Within r²SCAN+rVV10, amorphous silicon yttrium boron oxide (Si₀.₅₆Y₀.₃₁B₀.₁₃O₁.₇₈) (remark: a learned potential made the glass; this method failed its lab check; its conductivities tend to be low) is found to have a Allen-Feldman thermal conductivity (100 K) of 0.407 W/(m K), a Allen-Feldman thermal conductivity (150 K) of 0.542 W/(m K), a Allen-Feldman thermal conductivity (200 K) of 0.632 W/(m K), a Allen-Feldman thermal conductivity (250 K) of 0.695 W/(m K), a Allen-Feldman thermal conductivity (400 K) of 0.807 W/(m K) and a Allen-Feldman thermal conductivity (500 K) of 0.847 W/(m K). Within r²SCAN with HSE06's shift, amorphous boron silicon titanium zirconium oxide (B₀.₃₃Si₀.₂₇Ti₀.₂₁Zr₀.₁₉O₁.₈₃₅) (remark: a learned potential made the glass) is found to have a computed Tauc gap of 4.651 eV and a refractive index at 633 nm of 1.789.